Simulation summary

With r²SCAN molecular dynamics, we obtain for the recoil ejection of H from the surface of α-quartz SiO2(0001) with 9.7 geminal silanols per nm² (kick along the outward normal to the H atom, which has 1 H-O bond to the surface and is outermost, 1.44 nm² cell at 0 K) (remark: not checked against measurements) an estimated residual outward kinetic energy of H after escape, for a recoil energy of 7.591 eV of 0.28 eV and an estimated residual outward kinetic energy of H after escape, for a recoil energy of 8.298 eV of 1.19 eV. Calculations on the recoil ejection of H from the surface of initially bare Ru(0001), then modified (added H: 4.0 per nm²) (kick along the outward normal to the H atom, which has 3 H-Ru bonds to the surface and is outermost, 0.76 nm² cell at 0 K) with r²SCAN molecular dynamics (remark: not checked against measurements) yield an estimated residual outward kinetic energy of H after escape, for a recoil energy of 3.101 eV of 0.08 eV and an estimated residual outward kinetic energy of H after escape, for a recoil energy of 4.529 eV of 1.51 eV.